Calculated properties

Calculations on VNi8 (I4/mmm) with r²SCAN+rVV10 yield a largest local moment of 0.50 μ_B, a μ0M of 0.35 T and a magnitude of the spin polarization at the Fermi level of 64 %. With PBE, we obtain for MnNiPt (Pmma, #51) a mass density of 12.78 g/cm³, a formation energy with respect to competing phases of 40 meV per atom, an energy of cohesion of 5.01 eV/atom and a DOS at EF of 0.84 per eV per atom. With r2SCAN, we obtain for EuYAl2O6 (Pmc21) an enthalpy of formation of -3.5 eV/atom. With r2SCAN, we obtain for Cl₆OsPd (R3, #146) a net magnetization of 0.0 μB/atom.